Q: What does DFT-r2SCAN give for tetragonal KNaInHg [P4/nmm] (cell parameters taken from SrNaInHg)?
A: The calculated E_gap is 0.00 eV.

Q: What does HSE06@PBE give for tetragonal PbZrO3 [P4mm] (+1.5% biaxial strain in (001), no Poisson relaxation)?
A: The calculated E_gap is 3.15 eV.